First-principles data

1. α-Al2O3 (space group R-3c, No. 167), defect pair of a vacancy on the O sublattice and a N substitutional on O, total spin moment of 1 μB in the +2 charge state and 0 μB in the +1 charge state, with a metastable structure in the +2 charge state: DFT-r2SCAN (remark: such energies were too low in their lab check) vertical emission energy for radiative electron capture at charge state +2 4.70 eV, Franck-Condon photoionization energy for hole release from charge +2 2.45 eV
2. monoclinic HfO2 (space group P21/c, No. 14), defect pair of a vacancy on the O sublattice and a Sr substitutional on Hf, O site with Hf coordination number 3 and average bond distance 2.08 Å, supercell moment 1 μB for charge -1, 0 μB for charge -2: HISS (remark: the host also self-traps holes; such values missed their lab check) vertical emission energy for radiative hole capture at charge state -2 4.55 eV
3. monoclinic Ga2O3, Pd substitutional on Ga, Ga site with O coordination number 6 and average bond distance 2.00 Å, supercell moment 0 μB for charge +1, 1 μB for charge 0: HISS (remark: such values missed their lab check) vertical emission energy for radiative electron capture at charge state +1 1.24 eV, E_opt (vertical), electron photoionization to the conduction band from charge 0 3.96 eV
4. alpha-quartz SiO2 (space group P3221), Al on Si's site next to Sn on Si's site, net spin 2 μB at charge +1 and 1 μB at charge 0, in a metastable form at charge 0: HISS (remark: such values missed their lab check) vertical emission energy for radiative electron capture at charge state +1 6.47 eV, Franck-Condon photoionization energy for hole release from charge +1 2.50 eV